Computed values

Within r²SCAN ΔSCF on r²SCAN+rVV10 geometries, a surface Hf atom (bonded to 3 O and 4 F, and to S of the adsorbate; 2.1 Å below the adsorbate-free surface's top heavy atom) beside intact adsorbed EtSH on fluorinated (-111) surface of monoclinic HfO₂ with 18.3 F atoms per nm² (coverage 0.76 per nm²) (remark: its lab check passed, but had no case like this; the surface is metastable, as it has a lower form; its calibration, in a metal, may not carry over; a bond of the surface opens; less sure for a transition metal in a compound) is found to have a Hf 4f7/2 core ionization energy (relative to the vacuum level of the surface with no adsorbate, calibrated using one experimental peak) of 24.65 eV.